Cu2 Sc3 Zn3 in P-62m, No. 189; DFT-HSE06; DOS within ~0.2 eV of E_F 0.651 states/eV per atom
Co4 Ga3 Mn1 in R-3m, No. 166, biaxially strained by -3.6% in the (0001) plane; HISS; DOS within ~0.2 eV of E_F 0.315 states/eV per atom; spin polarisation in the vicinity of the Fermi level -42.02 %; maximum spin magnetic moment on a single atom 4.078 μ_B
HfCu2Al in P63/mmc, on the lattice of TiCu2Al; DFT (LDA); DOS within ~0.2 eV of E_F 0.299 states/eV per atom
Fe1 In1 Mn2 in P4/mmm, No. 123; DFT-PBEsol; DOS within ~0.2 eV of E_F 1.028 states/eV per atom; average Fermi velocity 2.263 10⁵ m/s; spin polarisation in the vicinity of the Fermi level 19.43 %; G_Hill 61.43 GPa; Hill Young's modulus E_H 155.9 GPa; elastic stiffness c11 177.4 GPa
Y2Ag2Ga in Cmmm, on the lattice of Y2Cu2Ga; DFT-HSE06; DOS within ~0.2 eV of E_F 0.453 states/eV per atom
Cu1 Nb4 Sn1 in I422, No. 97; DFT-PBEsol; DOS within ~0.2 eV of E_F 0.804 states/eV per atom; G_Hill 80.70 GPa; Hill Young's modulus E_H 210.2 GPa; elastic stiffness c11 258.4 GPa; elastic stiffness c12 146.4 GPa; elastic stiffness c13 122.8 GPa
As4 B2 Ga1 In1 in Amm2, No. 38, lattice fixed to that of InGaB2P4; vdW-DF-C09; DOS within ~0.2 eV of E_F 0.020 states/eV per atom
Cu1 Ni1 Pd1 Si1 in I-4m2, No. 119; HSE12; DOS within ~0.2 eV of E_F 0.287 states/eV per atom; average Fermi velocity 8.912 10⁵ m/s
Ag3 Ca1 Ga2 in Cmmm, No. 65, biaxially strained by -1% in the (001) plane; rev-vdW-DF2; DOS within ~0.2 eV of E_F 0.341 states/eV per atom; ΔE vs. the undeformed cell 0.636 meV atom⁻¹; mean biaxial stress (tension positive) -1.403 GPa
CaIr2SiGe in I4mm; DFT-PBEsol; DOS within ~0.2 eV of E_F 0.279 states/eV per atom
Ba1 Ge1 Ir1 in P4/nmm, No. 129; DFT-r2SCAN; DOS within ~0.2 eV of E_F 0.627 states/eV per atom; G_Hill 18.81 GPa; Hill Young's modulus E_H 46.82 GPa; elastic stiffness c11 112.5 GPa; elastic stiffness c12 26.88 GPa; elastic stiffness c13 10.97 GPa
delta-AuSn in P63/mmc, +1% uniaxial strain along [0001], other dimensions held; rev-vdW-DF2; DOS within ~0.2 eV of E_F 0.343 states/eV per atom; average Fermi velocity 11.44 10⁵ m/s; ΔE vs. the undeformed cell 1.167 meV atom⁻¹; applied uniaxial stress (σ > 0 for tension) 1.340 GPa
LaPtPb3 in I4mm; WC; DOS within ~0.2 eV of E_F 0.382 states/eV per atom
S1 Sc2 in P4/nmm, No. 129, biaxially strained by -0.75% in the (100) plane; r2SCAN-L; DOS within ~0.2 eV of E_F 0.769 states/eV per atom; ΔE vs. the undeformed cell 1.141 meV atom⁻¹; mean biaxial stress (tension positive) -1.036 GPa
C2 Y1 in C2/m, No. 12; HSE12+SOC; DOS within ~0.2 eV of E_F 0.062 states/eV per atom
Al4 Au1 Rh3 in P4/mmm, No. 123; DFT-PBEsol; DOS within ~0.2 eV of E_F 0.267 states/eV per atom; G_Hill 79.28 GPa; Hill Young's modulus E_H 208.6 GPa; elastic stiffness c11 301.8 GPa; elastic stiffness c12 132.3 GPa; elastic stiffness c13 149.7 GPa
Mo1 Ta5 in P-3m1, No. 164; HSE03; DOS within ~0.2 eV of E_F 0.858 states/eV per atom; G_Hill 72.96 GPa; Hill Young's modulus E_H 196.6 GPa; elastic stiffness c11 302.8 GPa; elastic stiffness c12 180.3 GPa; elastic stiffness c13 163.5 GPa
ScTiPd4Al2 in P4/mmm; WC; DOS within ~0.2 eV of E_F 0.593 states/eV per atom
CrFe2Rh in I4/mmm; vdW-DF-cx+SOC (remark: doubtful); DOS within ~0.2 eV of E_F 1.274 states/eV per atom; maximum spin magnetic moment on a single atom 2.032 μ_B; maximum on-site orbital magnetic moment (absolute value) 0.050 μ_B
C4 Ta3 Zr1 in Pm-3m, No. 221; OFR2; DOS within ~0.2 eV of E_F 0.293 states/eV per atom
Mo3IrCuAl3 in P3m1; DFT-r2SCAN (remark: doubtful: the average over energy may be far from the value at the Fermi level itself, and can even change the other way); DOS within ~0.2 eV of E_F 0.454 states/eV per atom
cubic Mn2RuSn in F-43m, No. 216, (111) in-plane biaxial strain of -1.5%, no out-of-plane cell relaxation; r2SCAN+rVV10; DOS within ~0.2 eV of E_F 0.358 states/eV per atom; average Fermi velocity 4.523 10⁵ m/s; spin polarisation in the vicinity of the Fermi level 44.78 %; maximum spin magnetic moment on a single atom 3.948 μ_B
Cu1 Nb1 in P2/m, No. 10; HISS; DOS within ~0.2 eV of E_F 0.627 states/eV per atom
Ba1 Ir1 in R-3m, No. 166; BEEF-vdW; DOS within ~0.2 eV of E_F 1.481 states/eV per atom; average Fermi velocity 2.461 10⁵ m/s; ħω_p (directional average) 2.742 eV; free-carrier plasma energy in the ab plane 3.177 eV; ⟨ρλ⟩ (orientational average) 18.87 10⁻¹⁶ Ω m²; bulk resistivity × MFP, basal plane 13.45 10⁻¹⁶ Ω m²